Computed values

Compound  Symmetry  Case  Method  Theoretical energy band gap [eV]
tetragonal Co₄ZnIn₃  P4/mmm, no. 123  -  HISS  0.0
trigonal Cs₂PtC₆N₆  P3̄1m, no. 162  -  AM05  5.8
WTi2SiC4  P3m1  -  DFT-HSE06  0.0
monoclinic Ga₆PAs₅  C2, no. 5  +1% uniaxial deformation along [100]  DFT-HSE06  1.4